Simulation summary

formula  space group  method  ZnCr₂S₄–ZnAl₂S₄ mixing energy (I41/amd endmembers as reference) [meV atom⁻¹]
ZnAlCrS₄  Imma, No. 74  PET-OMat-S (machine-learned potential)  -1.397